Calculated properties

At the r²SCAN+rVV10 with HSE06 band edges level, Fm-3m ZrN(100) on Fm-3m KI(100) (remark: this method failed a lab check: a barrier's change between two metals on one substrate) shows an electron barrier height of 0.30 eV and a hole barrier height of 4.41 eV.

At the r²SCAN+rVV10 with HSE06 band edges level, Pm-3n W(110) on F-43m GaAs(110) (remark: this method failed a lab check: a barrier's change between two metals on one substrate) shows an electron barrier height of 0.52 eV and a hole barrier height of 0.79 eV. Experimentally, W on GaAs has a Schottky barrier for electrons of 0.78 eV (n-type).